DFT results

ordered Ga0.5Al1.5O3 (space group R-3, #148) by r2SCAN+D3(BJ) -> cell volume per atom 9.2 Å3/atom